DFT results

Crystal	Symmetry	Case	Functional	Remark	Result
In2 O3 S3 V2	C2	ferromagnetic (010) sheets with alternating magnetization	PBE+U	-	magnetic moment 0.00 μB per atom
Cl1 Mg2 P1	R3m	-	GGA-PBE	without LO-TO splitting	highest-frequency Γ mode without LO–TO splitting 392 cm-1